DFT-r2SCAN gives Ge2 Nb1 Ni4 (P4$_{2}$/mnm) a Nb-site V$_{zz}$ of 2.73 ×10²¹ V/m², a Nb quadrupolar asymmetry parameter η$_{Q}$ of 0.36, a magnitude of e²qQ/h at the Nb site of 21.1 MHz, a highest Nb NQR frequency of 3.48 MHz, a Ni-site V$_{zz}$ of 1.18 ×10²¹ V/m² and a Ni quadrupolar asymmetry parameter η$_{Q}$ of 0.43.